transition state for gas-phase ligand exchange between SiHBr3 and BH3 to give SiH2Br2 and BH2Br, singlet reaction channel; ωB97X-D3(BJ); breaking silicon–bromine bond distance: 2.42 Å; Si-Br Mayer bond order (breaking bond): 0.72; breaking boron–hydrogen bond distance: 1.24 Å; B-H Mayer bond order (breaking bond): 0.63; forming Si–H bond length: 1.85 Å; Mayer bond index for the forming Si-H bond: 0.31
transition state for conversion of SiBr2F2 and HF into SiBrF3 and HBr by homogeneous vapor-phase protonolysis, singlet reaction channel; ωB97X-D3(BJ); breaking silicon–bromine bond distance: 2.48 Å; Si-Br Mayer bond order (breaking bond): 0.77; breaking hydrogen–fluorine bond distance: 1.06 Å; H-F Mayer bond order (breaking bond): 0.59; forming Si–F bond length: 1.86 Å; Mayer bond index for the forming Si-F bond: 0.61
ScBr2 + SiBrCl3 abstraction channel of the gas-phase ScBr3 + SiCl3 reaction; ωB97X-D3(BJ); d(Si–Br) of the new bond in the second product: 2.18 Å; Mayer bond order between the newly bonded Si and Br atoms in the second product: 1.25; partial atomic charge of silicon in the second product (Hirshfeld method): 0.32 e